Simulation summary

| Formula | Case | Method | Remark | O K-edge absorption cross section at the 1st of 2 peaks [Mb] | Oxygen K-edge photoabsorption cross section at peak 2 of 2 [Mb] |
|---|---|---|---|---|---|
| low-density a-InGaZnO4 model with ρ = 5.24 g·cm⁻³ | O atom (neighbours Ga at 1.81 Å (which has 4 O), Zn at 1.86 Å (4 O), In at 2.07 Å (6 O)), quenched structure 1, no defects, broadening of 1 eV, energy axis shifted so the ZnO peak matches experiment | LAK with a full core hole on r2SCAN geometries | not checked against measurements; a learned potential made the glass | 1.23 | 0.71 |